Simulation summary

- Rh₂Pd [P3̄m1]: GGA-PBEsol V/N 13.8 Å³ per atom